Simulation summary

Formula; Symmetry; Case; Method; Remark; Result
a-SiO2 with a surface OH coverage of 4.1 per nm²; -; inhibitor layer of (3-aminopropyl)triethoxysilane (bound by APTES + H* → SiC7H18NO2* + C2H6O), 1.45 nm² cell, 0.7 molecules per nm²; r2SCAN+rVV10; "one patch of a glass that a learned potential made; the slab has a lower form"; "highest occupied level of the slab (relative to vacuum) -6.82 eV; lowest unoccupied level of the slab (relative to vacuum) -1.44 eV"
free-standing Hf0.5Zr0.5O2 slab (parent phase: non-polar orthorhombic Pbcn, orientation: (111), cation layers: 5); -; indexed on a 4.9 × 5.7 × 5.2 Å cell, Hf and Zr in alternate planes, bare; r2SCAN+rVV10; "the same calculation in HSE06 missed its lab check; it may have no barrier to the lower form; only metastable; the k-mesh can miss a band edge"; "ionisation energy (from the bulk band edge, face with the higher vacuum level) 7.81 eV; ionisation energy (from the bulk band edge, face with the lower vacuum level) 7.65 eV"
reaction NiI* → Ni* + I* on Ni-terminated δ-Ni2Si(100) (axes b < a < c); -; -; r2SCAN+rVV10//rev-vdW-DF2; "the same calculation in rev-vdW-DF2 missed its lab check; no saddle was found on the path"; energy of the proposed path's top above the adsorbed reactant 0.74 eV
the gas-phase dissociative electron attachment e⁻ + InMe2(OiPr) → InMe2 + OiPr⁻; -; -; B2GP-PLYP-D3(BJ)//ωB97X-D3(BJ); not checked against measurements; thermochemical threshold energy at 0 K 1.74 eV
amorphous Al2O3 film on ZnO(11-20); -; model's 21 Al atoms bonded to five O in the amorphous Al2O3 in a stack; PBEsol on HSE06 geometries; "atoms' shifts narrowly missed their lab check; one small model of the interface; the frozen core made Al's shifts 12% off in test molecules"; "mean initial-state Al 2p binding-energy shift (relative to the mean line inside the amorphous Al2O3) 0.02 eV; lowest initial-state Al 2p binding-energy shift (relative to the mean line inside the amorphous Al2O3) -0.58 eV; highest initial-state Al 2p binding-energy shift (relative to the mean line inside the amorphous Al2O3) 0.70 eV"
Si–O bond cleavage in Si(OSiH3)F2-OSiH3 (a cluster model of SiO2) by HF in aqueous solution; -; 6 further explicit waters, etchant at 1 mol/L, associative path; r2SCAN-D4/SMD//B3LYP-D4; this method missed its lab check; "Gibbs energy of the reactant complex relative to the separated reactants (25 °C) 30.3 kJ/mol; Gibbs energy of the first transition state relative to the separated reactants (Si-F forms, 25 °C) 31.7 kJ/mol; Gibbs energy of the first intermediate relative to the separated reactants (adduct, 25 °C) 2.5 kJ/mol; Gibbs energy of the second transition state relative to the separated reactants (Si-O forms, 25 °C) 34.8 kJ/mol; Gibbs energy of the second intermediate relative to the separated reactants (adduct, 25 °C) 23.1 kJ/mol; Gibbs energy of the third transition state relative to the separated reactants (H transfer, 25 °C) 34.5 kJ/mol"
HNMe2 adsorbed on Ru(0001), with a quarter layer of O in hcp hollows (2×2); -; coverage 0.99 per nm², intact; rev-vdW-DF2; -; shortest bond from adsorbate N to surface Ru 2.30 Å
KHg2-type SrAl2; -; r2SCAN structure, axes a < c < b; HSE; -; mean Fermi velocity 7.19 ×10⁵ m/s
gallium(III) nitride; P63mc, hexagonal; wurtzite structure, in biaxial tension in (10-10), equal strains in the plane, free along its normal; RPBE; past the first instability in r2SCAN; "mean in-plane true stress (at 14% biaxial strain) 26.4 GPa; mean in-plane true stress (at 14.9% biaxial strain) 26.6 GPa; mean in-plane true stress (at 16% biaxial strain) 26.5 GPa; mean in-plane true stress (at 18% biaxial strain) 25.9 GPa"
EI fragmentation of gaseous Te(NH2) to Te⁺ (Te(NH2) + e⁻ → Te⁺ + NH2 + 2e⁻); -; -; CCSD(T)//ωB97X-D3(BJ); not checked against measurements; thermochemical threshold energy at 0 K 11.02 eV
sinoite (disilicon dinitride oxide); -; (O_N–V_N) defect complex, charge -2, atom: O with 2 Si at 1.64 to 1.71 Å, part of the defect; HSE06 ΔSCF on r2SCAN geometries; such values missed their lab check; core-level O 1s binding-energy shift (relative to the perfect crystal) -3.05 eV
clean (110) surface of RuAl; -; Ti atom (bonded to 4 N, and to Al of the surface) of intact adsorbed Ti(NMe2)4, coverage 1.00 per nm²; r2SCAN ΔSCF on r2SCAN+rVV10 geometries; "its lab check passed, but had no case like this; its calibration, in a metal, may not carry over; less sure for a transition metal in a compound"; core-level Ti 2p3/2 binding energy (from the Fermi level, calibrated to one measured line) 455.12 eV
amorphous multicomponent oxide with In, Ga and Zn cations in a mole ratio of 5:1:6; -; "In atom (with a share of the trapped electrons; neighbours O at 2.08, 2.16 and 2.19 Å; H at 2.24 Å; nearest metal Zn at 2.56 Å; 1.97 Å from the defect) at an O vacancy holding one H (charge -1; as H on metal; the missing O was bonded to 2 In and 2 Zn; nearest metals Zn at 1.8 Å, In at 2.0 Å, Zn at 2.3 Å, In at 2.7 Å and In at 3.7 Å)"; r2SCAN ΔSCF; "not checked against measurements; a learned potential made the glass; it may ionize in a larger cell; metals trap two of the electrons, and in HSE06 such forms are almost never as stable as charge +1; without the cell's charged background, about 0.2 eV higher per unit of positive charge"; core-level In 3d binding-energy shift (relative to its element's mean in the defect-free film) -0.71 eV
gaseous CH3F; -; 10 Pa in 100 Pa of N2; unimolecular rate theory on ωB97M(2)//PBE0-D3(BJ); the same calculation in ωB97M-V missed its lab check on main-group rates; "log10 of the total one-step unimolecular decomposition rate in s⁻¹ (100 °C) -44.2; log10 of the total one-step unimolecular decomposition rate in s⁻¹ (200 °C) -32.1; log10 of the total one-step unimolecular decomposition rate in s⁻¹ (300 °C) -24.3; log10 of the total one-step unimolecular decomposition rate in s⁻¹ (400 °C) -18.8"
adsorbate-free AlN(10-10); -; reaction SiMe3(NMe2) → SiMe3* + NMe2* (dissociative adsorption), 0.93 nm² cell; ωB97M-V//r2SCAN+rVV10; r2SCAN+rVV10 missed its lab check on barriers; "activation barrier (from the adsorbed state) 0.34 eV; transition-state energy (relative to the separated reactants) -1.71 eV; reverse barrier 1.12 eV"
distorted cubic TaN(100) without adsorbates; -; "O atom (bonded to H and C, and to Ta of the surface; donating an H bond to O) of intact adsorbed hexafluoroacetylacetone (enol), coverage 0.65 per nm²"; r2SCAN ΔSCF on r2SCAN+rVV10 geometries; "not checked against measurements; the thin slab distorts; the surface is metastable, as it has a lower form; the slab is probably too thin, so it may be 0.4 eV off"; "core-level O 1s binding-energy shift (relative to O bonded to H and C in gaseous Hhfac, after adding the adsorbate-free surface's work function) -3.35 eV; initial-state part of the O 1s shift (relative to O bonded to H and C in gaseous Hhfac, after adding the adsorbate-free surface's work function) -0.93 eV; final-state (screening) part of the O 1s shift (relative to O bonded to H and C in gaseous Hhfac, after adding the adsorbate-free surface's work function) -2.42 eV"
initially bare Si(111), with adatoms and rest atoms (2×2), after adsorbing 10.4 H per nm²; -; reaction H(g) → H(surface), 1.53 nm² cell; rev-vdW-DF2//r2SCAN+rVV10; "r2SCAN+rVV10 missed its lab check on metals; a rebuilt layer, which a real surface needn't reach"; mean reaction energy (from zero up to this coverage) -3.13 eV
amorphous SiCN:H dielectric whose H atomic fraction is 21% (represented by Si46N32C26H28); -; reaction Si-C + HF → Si-F + H-C of one molecule with one Si-C bond, at one 1.88 Å bond picked as typical, with the attacked Si bonded to 4 C, and the leaving C to 1 H and 3 Si at angles of 92°, 113° and 137° to the bond; r2SCAN on r2SCAN+rVV10 geometries; "not checked against measurements; the glass is a bond-switching model; this glass's gap and easiest reactions may be those of defects"; energy of the molecule beside the bond before it reacts (relative to the free gas and the empty glass) 0.04 eV
antipolar orthorhombic (Pbca) ZrO2 with Gd on 6.25% of the cation sites and compensating vacancies on 1.56% of the O sites; -; clamped to the polar phase's (111) plane at -1% biaxial strain, in its own lowest orientation, one quasi-random Zr30Gd2O63 cell; r2SCAN+rVV10; not checked against measurements; "shortest edge of the pseudocubic cell 5.040 Å; middle edge of the pseudocubic cell 5.101 Å; longest edge of the pseudocubic cell 5.255 Å"
amorphous TiO2 with 4.1 OH per nm²; -; "reaction MoCl5 → MoCl4* + Cl* at a full inhibitor layer of acetylacetone (enol) (bound by Hacac + OH* → C5H7O2* + H2O; 2.0 per nm²), 1.46 nm² cell, gas at 10 Pa"; transition-state theory on HSE06-D3(BJ)//r2SCAN+rVV10; "not checked against measurements; from a constrained structure, not a true saddle; one patch of a glass that a learned potential made; the top may be a constrained point on the way into the layer; with estimated vibrations"; log10 of the rate constant of the reaction from the adsorbed state in s⁻¹ (400 °C) 11.7
rutile cell of 8 TiO2 formula units in which germanium replaces 1 of the titanium atoms; -; (110) film at -2% biaxial strain, space group C2/m, the ideal rutile cell's axes a ≤ b; PBEsol on r2SCAN+rVV10 geometries; "not checked against measurements; for one orientation of the dopants"; "mean Born effective charge of O along a -2.84 e; mean Born effective charge of O along b -2.84 e; mean Born effective charge of O along c -3.46 e"
an isolated pair of neutral Ga and Xe atoms; -; lowest electronic state found, spin-unrestricted; scalar-relativistic r2SCAN; -; "net number of unpaired spins (1.3 Å apart) 1; net number of unpaired spins (1.4 Å apart) 1; net number of unpaired spins (1.5 Å apart) 1; net number of unpaired spins (1.6 Å apart) 1; net number of unpaired spins (1.8 Å apart) 1; net number of unpaired spins (2 Å apart) 1"
SiH3 adsorbed on Si-terminated NiSi2(111) precovered with 3.3 (EtCp) per nm²; -; 1.54 nm² cell; optB88-vdW//rev-vdW-DF2; "the same calculation in rev-vdW-DF2 missed its lab check on clean surfaces; the layer has a lower arrangement that the search missed; the search may have missed a lower arrangement of the layer"; formation energy (against SiH4(g) and H2(g)) -0.23 eV
bare tungsten(110); -; "MoCl5 adsorbed on a full inhibitor layer of iodoethane (bound by EtI → C2H4* + I* + ½ H2; 2.7 per nm²), 1.48 nm² cell, gas at 10 Pa"; transition-state theory on r2SCAN+rVV10; "not checked against measurements; it binds more strongly between the inhibitors; the adsorbed precursor is ionized, so this holds only at about one per cell; with estimated vibrations"; log10 of the equilibrium fractional coverage by the intact molecule, ignoring reactions (400 °C) -0.7
gaseous IrCl2⁺; -; quintet, cation of: iridium dichloride; ωB97M-V//ωB97X-D3(BJ); the singlet is spin-contaminated, so the true gap may differ much; electronic energy of the singlet relative to the quintet 0.41 eV
amorphous In-Ga-Zn oxide (In:Ga:Zn = 1:2:1); -; "O atom (bonded to 1 In and 2 Ga; 3.65 Å from the defect) at an O vacancy holding one H (charge -1; as H on metal; the missing O was bonded to 1 In and 2 Ga; nearest metals Ga at 1.9 Å, In at 2.5 Å, Ga at 2.7 Å, In at 3.0 Å and In at 3.6 Å)"; r²SCAN; "not checked against measurements; a learned potential made the glass; metals trap two of the electrons, and in HSE06 such forms are almost never as stable as charge +1; includes a lasting rearrangement of the glass; without the cell's charged background, about 0.2 eV higher per unit of positive charge; with the core hole its sign may differ"; "initial-state O 1s binding-energy shift (relative to its element's mean in the defect-free film) 0.27 eV; initial-state O 1s binding-energy shift (relative to the same atom without the defect) -0.29 eV"
GeH4 adsorbed on chlorinated monoclinic HfO2(-111), with 2.3 terminal Cl and 6.9 bridging Cl per nm²; -; coverage 0.76 per nm², intact; r2SCAN+rVV10; -; "net Bader charge on the adsorbate 0.01 e; vacuum level shift on adsorption -0.04 eV"
bare β-Si3N4(0001); -; "band of the rock of CH3 bonded to N (the 2nd highest in wavenumber of 3 such; 6 modes per cell) at the reacting site after the step Hf(NEtMe)4 → Hf(NEtMe)3* + NEtMe*, 1.5 nm² cell"; rev-vdW-DF2; "such values missed their lab check in r2SCAN+rVV10; the product may have lower forms"; harmonic wavenumber (intensity-weighted mean) 1122 cm-1
amorphous InGaZnO4 of low density (4.75 g/cm³); -; O atom (bonded to 1 In, 1 Ga and 2 Zn at 1.87 to 2.26 Å), defect-free, quenched sample 8; HSE06 on r2SCAN geometries; "such values missed their lab check; a learned potential made the glass"; quadrupole coupling C_Q of ¹⁷O -4.27 MHz
bare Cu(111); -; "reaction [CHO2]* + HfCp(NMe2)3 → NMe2* + [CHO2]Hf(C5H5)(NMe2)2* (HfCp(NMe2)3 = (cyclopentadienyl)tris(dimethylamido)hafnium) at a full inhibitor layer of HCOOH (bound by HCOOH → CHO2* + ½ H2; 6.7 per nm²), less one molecule per cell,, 1.48 nm² cell, gas at 10 Pa"; transition-state theory on rev-vdW-DF2//r2SCAN+rVV10; "not checked against measurements; an unconfirmed saddle; the product can fall back, so it assumes a further step that takes 1 s; with estimated vibrations"; "log10 of the net rate per site in s⁻¹, ignoring competing reactions (150 °C) -1.1; log10 of the net rate per site in s⁻¹, ignoring competing reactions (250 °C) -3.9; log10 of the net rate per site in s⁻¹, ignoring competing reactions (350 °C) -5.7"
Si40C44H60 model of a-SiC:H at 42 at% H; -; one He atom, at one cell's lowest site, centred 2.42 Å from the nearest atom of the undisturbed glass, closest contact He to H 2.44 Å; PBE0-D3(BJ) on r2SCAN+rVV10 geometries; "not checked against measurements; the glass is a bond-switching model"; solution energy (from the free gas, negative if bound) -0.02 eV
gas-phase dissociation AlMe2(OPh)⁺ → AlMe(OPh) + CH3⁺; -; -; ωB97M-V//ωB97X-D3(BJ); not checked against measurements; dissociation energy at 0 K 5.62 eV